HSE predicts that tetragonal YNi2Ga2C (#123) has a mean atomic volume of 13.7 Å³ per atom.
GGA-PBEsol predicts that cubic MgTiIrTl (#216) (remark: without LO-TO splitting) has a highest phonon wavenumber at q = 0 (without LO–TO splitting) of 296 cm-1.
r²SCAN predicts that Sc3Pd2Ni (P4/mmm) has a lowest q = 0 optical phonon frequency ν_opt (minus sign if imaginary) of 76.72 cm-1.
GGA-PBEsol predicts that trigonal BaCd2O3 (#164) (remark: doubtful: two programs disagree under PBEsol) has an isotropic average of the lattice thermal conductivity tensor at room temperature of 2.343 W/m·K, a κ_L perpendicular to c at room temperature of 2.178 W/m·K and a Tr(κ_L)/3 at room temperature with zero isotopic mass variance of 2.351 W/m·K.